{"formula": "a 4-layer stack of WS2 in AbA BcB CbC AcA stacking", "case": "sites lettered from the bottom, anions in capitals", "xc": "optB86b-vdW", "remark": "not checked against measurements; this method probably binds layers somewhat too strongly", "binding energy per interface between layers [meV/Å²]": 25.16}
{"formula": "stack of MoS2, WS2 and WS2 (bottom to top) in AbA BcB AbA stacking", "case": "sites lettered from the bottom, anions in capitals, strained to a common lattice", "xc": "optB86b-vdW", "remark": "not checked against measurements; this method probably binds layers somewhat too strongly", "binding energy per interface between layers [meV/Å²]": 24.98}
{"formula": "a 4-layer stack of GaS in AbbA CaaC AccA CaaC stacking", "case": "sites lettered from the bottom, anions in capitals", "xc": "r2SCAN+rVV10", "remark": "not checked against measurements", "binding energy per interface between layers [meV/Å²]": 15.60, "dipole potential step (upper vacuum relative to lower vacuum) [mV]": 9.8, "out-of-plane dipole moment per unit area P_2D (positive upward) [pC/m]": 0.087}
{"formula": "5-layer WSe2 in the AbA/BcB/CbC/AcA/CaC stacking order", "case": "sites lettered from the bottom, anions in capitals", "xc": "optB86b-vdW", "remark": "not checked against measurements; sensitive to the choice of valence shells", "binding energy per interface between layers [meV/Å²]": 25.13}